First-principles data

When Al₂CuCo₃ (P4mm, #99) (under biaxial strain of +3% in the (001) plane) is calculated with HSE06, the total magnetic moment per atom is 0.86 μ_B/atom. We ran HSE06 on AlGaB₃N₅ (R3m, #160) and found that its effective mass of electrons is 0.44 m₀. We ran OFR2 on B11 AgTi and found that its density of states N(E) averaged over approximately E_F ± 0.2 eV is 0.421 states/eV per atom and its average v_F is 4.326 10⁵ m/s. When Zr₂HfGeO₈ (I4̄2m, #121) is calculated with PET-OMAD-S (machine-learned potential), the excess enthalpy over a mechanical mixture of I4̄2m Zr₃GeO₈ and I4̄2m Hf₃GeO₈ is -0.103 meV per atom. When V₃Te (Pm3̄n, #223) is calculated with PBEsol (remark: without LO-TO splitting), the highest Γ-point phonon frequency is 294 cm⁻¹. We ran LDA on CdCa₂I₂Br₄ (C2/m, #12) and found that its volume per atom is 31.8 Å3/atom. We ran r2SCAN on NiCo₂ScC (P4/mmm, #123) and found that its density of states N(E) averaged over approximately E_F ± 0.4 eV is 0.632 states/eV per atom. When ordered Cd₀.₈Hg₀.₂S (I4̄m2, #119) is calculated with HSE06, the lowest zone-center optical phonon frequency (negative if imaginary) is 31.28 cm⁻¹. We ran PBEsol on CdZn₂BeSe₄ (P4̄2m, #111) and found that its lowest zone-center optical phonon frequency (negative if imaginary) is 55.29 cm⁻¹, its average electronic part of the relative permittivity is 7.154 and its long-wavelength index of refraction (isotropic average) is 2.675. When PbSc₃ (Pm3̄m, #221) is calculated with HISS, the lowest zone-center optical phonon frequency (negative if imaginary) is 120.8 cm⁻¹. When GaAlSe₅ (I4̄, #82) (at a pressure of 1 GPa) is calculated with PBEsol (remark: without LO-TO splitting), the highest Γ-point phonon frequency is 373 cm⁻¹. We ran LDA on Sr₂Ba₂AsSbCl₂ (P2/m, #10) and found that its theoretical minimum vertical band gap is 0.843 eV. When NaCd2GaSeS3 (Cm) is calculated with r2SCAN, the formation energy is -0.95 eV atom⁻¹. We ran r2SCAN on In2Al3Sb5 (I-4m2) and found that its K_0 is 51 GPa. When AlV₂ (Cmcm, #63) (under biaxial strain of +1% in the (010) plane) is calculated with HSE06, the volume per atom is 13.8 Å3/atom. When Ti₂Se₃ (R3̄c, #167) (under biaxial strain of +1% in the (0001) plane) is calculated with LDA (VWN), the density of states N(E) averaged over approximately E_F ± 0.2 eV is 0.782 states/eV per atom.